Q: What does HSE06 hybrid DFT give for a vacancy–aluminum defect pair (V_O–Al_Hf) in hafnium dioxide (HfO2) (space group #29) (charge +2, spin 1/2, on the O site with 4 Hf at a mean 2.18 Å, about C1 symmetry, nucleus: O with 1 Al at 1.96 Å and 2 Hf at 2.05 to 2.17 Å, 2.38 Å from the atom with the most spin) (remark: the electron may be partly the host's own)?
A: The isotropic ¹⁷O hyperfine coupling a is -37.5 MHz, the axial ¹⁷O hyperfine coupling b (A∥ = a + 2b) is -30.8 MHz, the quadrupole coupling eQVzz/h of ¹⁷O is -2.16 MHz, the field-gradient asymmetry η is 0.52, the net spin on the atom (in its Voronoi cell) is 0.183 electrons and the net s spin on the atom (in its PAW sphere) is 0.006 electrons.

Task: estimate the r2SCAN on HSE06 geometries result for a hydrogen–fluorine defect pair (H_i–F_O) in theta-aluminium oxide (charge +1, spin 1/2, on the O site with 3 Al at a mean 1.83 Å, about C1 symmetry, nucleus: O with 4 Al at 1.77 to 2.00 Å, 2.25 Å from the atom with the most spin) (remark: this charge is never the stable one; in a test radical the isotropic part was over 25% off the all-electron value).
Answer: isotropic ¹⁷O hyperfine coupling a -30.0 MHz and axial ¹⁷O hyperfine coupling b (A∥ = a + 2b) -6.21 MHz